Computed values

We ran SevenNet-l3i5 (machine-learned potential) on titanium tungsten nitride (TiWN) [No. 129] and found that its compression modulus is 306 GPa.
We ran DFT (PBEsol) on RuTi3Al4 [P4/mmm] and found that its lowest ω_opt(Γ) (< 0 if imaginary) is 103.1 1/cm.
When CuAl2O4 [Fd-3m] (+1% uniaxial strain along [001]) is calculated with TPSS, the D(E) averaged from about 0.4 eV below to about 0.4 eV above E_F is 0.435 states/eV per atom, the spin polarization around the Fermi energy is -85.21 % and the largest single-site spin moment (m_max) is 0.652 μ_B.
When magnesium lithium tin sulfide (MgLi2SnS4) [No. 111] is calculated with evGW@r2SCAN, the theoretical lowest direct band-gap energy E_dir is 4.277 eV.
When AlGa2N2P [No. 44] is calculated with r2SCAN meta-GGA, the hole conductivity effective mass (directional harmonic mean) is 0.445 m_e and the median ħω of optical transitions is 6.338 eV.
When iron bismuth oxide (FeBiO) [No. 166] is calculated with GAM (remark: doubtful), the spin polarization around the Fermi energy is -65.53 %.
We ran r2SCAN+SOC on SrCu2GeSb2 [P-3m1] (+2% biaxial strain in the (0001) plane, other dimensions held) and found that its theoretical bandgap is 0.0 eV.
When Co6HfTaTiSi6 [Fmm2] is calculated with HSE03, the D(E) averaged from about 0.4 eV below to about 0.4 eV above E_F is 0.338 states/eV per atom.
We ran HSE06 hybrid DFT on alpha-Ta2C [P-3m1] and found that its theoretical bandgap is 0.0 eV. In the lab, it shows a band gap of 0 eV (a metal, no gap).
When Pt4ZrSTe9 [Cm] is calculated with rVV10, the atomic volume is 27 Å³ per atom.
When α-SrSi2 is calculated with DFT (PBEsol), the lowest ω_opt(Γ) (< 0 if imaginary) is 62.00 1/cm.
When C2H4N2Te2 [No. 14] is calculated with rVV10, the atomic volume is 16 Å³ per atom.
When intermetallic IrCu [No. 221] is calculated with r2SCAN meta-GGA, the formation enthalpy is 0.3 eV atom⁻¹.
When intermetallic Mg3Y2Lu2Co2 [No. 10] is calculated with r2SCAN+rVV10, the D(E) averaged from about 0.4 eV below to about 0.4 eV above E_F is 0.812 states/eV per atom.
We ran DFT (PBEsol) on AlGa6PSb6 [No. 44] ((001)-plane biaxial strain: -3%, cell clamped out of plane) and found that its electron band mass is 0.27 m_e.
When hafnium zirconium vanadium sulfide (HfZrVS6) [No. 156] (shear strain of +2.25% between the [11-20] and [1-100] directions) is calculated with rev-vdW-DF2, the magnetic moment is 0.1 μ_B/atom.